First-principles data

La2ZnO4 (P42/ncm) was studied in r2SCAN, where its energy of formation equals -3.04 eV/atom.